{"formula": "Ba2V3O9", "sg": "P21", "xc": "r2SCAN meta-GGA", "highest spin magnetic moment among all atomic sites [Bohr magnetons]": 0.769}
{"formula": "Zn2PtAg", "sg": "P4/mmm", "xc": "r2SCAN meta-GGA", "ρ_calc [g/cm^3]": 12.07, "mean distance to the closest neighbouring atom [Å]": 2.695, "cell length a [Å]": 2.829, "length of lattice vector c [Å]": 7.456, "mean Zn-site bond distance (CN = 13) [Å]": 2.823}
{"formula": "lutetium indium bismuth oxide (Lu2InBiO6)", "sg": "R3, #146", "xc": "DFT (PBEsol)", "C13 [GPa]": 104.7, "C33 [GPa]": 166.9, "C44 [GPa]": 58.56, "ν_VRH": 0.333, "polycrystalline longitudinal sound velocity [km/s]": 4.903, "vt (polycrystal) [km/s]": 2.455}
{"formula": "Nb-W compound Nb3W5", "sg": "Pmm2, #25", "xc": "HSE06 hybrid DFT", "V/N [Å³ per atom]": 17}
{"formula": "PdCd", "sg": "Pnma", "xc": "DFT (PBEsol)", "ρ_calc [g/cm^3]": 10.97, "mean distance to the closest neighbouring atom [Å]": 2.804, "cell length a [Å]": 5.063, "b-axis lattice constant [Å]": 4.646, "length of lattice vector c [Å]": 5.634, "mean Cd-site bond distance (CN = 6) [Å]": 2.826}
{"formula": "K2Ba2GaBO6", "sg": "Cm", "xc": "G0W0+BSE", "Eb (lowest direct exciton) [eV]": 0.854, "refractive index at 589 nm including excitonic effects": 1.790}
{"formula": "mercury zinc telluride (HgZn4Te5)", "sg": "I-4m2, #119", "case": "at a pressure of 4 GPa", "xc": "SevenNet-0 (machine-learned potential)", "remark": "without LO-TO splitting", "top zone-centre optical mode [cm⁻¹]": 188}
{"formula": "Ag2Sr2AsPO8", "sg": "Amm2, #38", "case": "-2% axial strain in the [010] direction", "xc": "LAK", "calculated band-gap energy [eV]": 2.2}
{"formula": "Ru4NiAl5", "sg": "P4/mmm", "xc": "DFT (PBEsol)", "heat of formation [eV per atom]": -0.7}
{"formula": "CdCs2GeCl6", "sg": "Fm-3m, #225", "xc": "DFT (PBEsol)", "C44 [GPa]": 12.17, "ν_VRH": 0.299, "polycrystalline longitudinal sound velocity [km/s]": 3.732, "vt (polycrystal) [km/s]": 1.998, "Debye temperature (elastic) [K]": 217.6}
{"formula": "Ti3TeSe5", "sg": "P31m, #157", "xc": "r2SCAN meta-GGA", "calculated band-gap energy [eV]": 0.0}
{"formula": "lithium rubidium sodium selenide (LiRbNa2Se2)", "sg": "P4mm, #99", "xc": "r2SCAN meta-GGA", "CBM effective mass [mₑ]": 0.29}
{"formula": "Ca3SeTe2", "sg": "P-3m1, #164", "xc": "r2SCAN meta-GGA", "V/N [Å³ per atom]": 30}
{"formula": "YLi2SbTe4", "sg": "P2/m, #10", "xc": "PET-OMAD-S (machine-learned potential)", "V/N [Å³ per atom]": 27}
{"formula": "Ba-Au compound Ba2Au", "sg": "P-3m1, #164", "xc": "r2SCAN meta-GGA", "cell length a [Å]": 4.767, "length of lattice vector c [Å]": 7.694, "ρ_calc [g/cm^3]": 5.172, "mean distance to the closest neighbouring atom [Å]": 3.270}
{"formula": "La-Au-Zn-Ga compound LaAuZnGa2", "sg": "I-4m2, #119", "xc": "vdW-DF-cx", "V/N [Å³ per atom]": 20}